Computed values

Ba3Bi4Pd2 in C2/m | r2SCAN+rVV10 | resistivity times mean free path along worst axis: 317 ×10⁻¹⁶ Ω m²
AlNbPdTi in P4mm | r²SCAN | resistivity times mean free path along worst axis: 22.4 ×10⁻¹⁶ Ω m²
Ba2NO3Re in Cmcm | r²SCAN | resistivity times mean free path along worst axis: 182 ×10⁻¹⁶ Ω m² | spin polarisation of current: -21 %
BaMg3Ge2 in C2/m | r²SCAN | resistivity times mean free path along worst axis: 94.3 ×10⁻¹⁶ Ω m²
VMoCr2 in P4/mmm | r²SCAN | resistivity times mean free path along worst axis: 9.45 ×10⁻¹⁶ Ω m² | spin polarisation of current: -24 %
SrAu2In5 in Immm | r²SCAN | resistivity times mean free path along worst axis: 22.2 ×10⁻¹⁶ Ω m²
BaSi2Zn2 in I4/mmm | r²SCAN | resistivity times mean free path along worst axis: 38.3 ×10⁻¹⁶ Ω m²
Mo5NbW6 in Immm | r²SCAN | resistivity times mean free path along worst axis: 11.1 ×10⁻¹⁶ Ω m²
CuGa5Rh4 in P4/mmm | r²SCAN | resistivity times mean free path along worst axis: 18.5 ×10⁻¹⁶ Ω m²
GaIr2 in C2/m | r²SCAN | resistivity times mean free path along worst axis: 14.2 ×10⁻¹⁶ Ω m²
Ba2Ga3Mg6 in P-62m | r²SCAN | resistivity times mean free path along worst axis: 39.0 ×10⁻¹⁶ Ω m²
Ba3Fe2O9Pb in P-3m1 | r2SCAN+U | resistivity times mean free path along worst axis: 49.8 ×10⁻¹⁶ Ω m² | spin polarisation of current: 100 %
Ga2Pd2Sc in Pmmn | r²SCAN | resistivity times mean free path along worst axis: 19.3 ×10⁻¹⁶ Ω m²
AlIn2Ir2PdZr3 in Amm2 | r²SCAN | resistivity times mean free path along worst axis: 98.6 ×10⁻¹⁶ Ω m²
O4RhRu in Cmmm | r²SCAN | resistivity times mean free path along worst axis: 68.3 ×10⁻¹⁶ Ω m²
BHfNbSn in P-3m1 | r²SCAN | resistivity times mean free path along worst axis: 25.6 ×10⁻¹⁶ Ω m²
Hf2Mg3 in R-3m | r²SCAN | resistivity times mean free path along worst axis: 29.6 ×10⁻¹⁶ Ω m²
Ca3CuNi8 in R-3m | r²SCAN | resistivity times mean free path along worst axis: 21.2 ×10⁻¹⁶ Ω m² | spin polarisation of current: 12 %
Ge3IrLa2Ni4 in P-4m2 | r²SCAN | resistivity times mean free path along worst axis: 39.5 ×10⁻¹⁶ Ω m² | spin polarisation of current: 24 %
Ag9Au4La11 in Cmmm | r²SCAN | resistivity times mean free path along worst axis: 29.2 ×10⁻¹⁶ Ω m²
Si3Y in I4/mmm | r²SCAN | resistivity times mean free path along worst axis: 22.5 ×10⁻¹⁶ Ω m²
Co4IrRh in Immm | r²SCAN | resistivity times mean free path along worst axis: 11.7 ×10⁻¹⁶ Ω m² | spin polarisation of current: 18 %
AsLa2Rh3 in R-3m | r²SCAN | resistivity times mean free path along worst axis: 19.3 ×10⁻¹⁶ Ω m²
Y2TaIr3 in P63/mmc | r²SCAN | resistivity times mean free path along worst axis: 16.6 ×10⁻¹⁶ Ω m²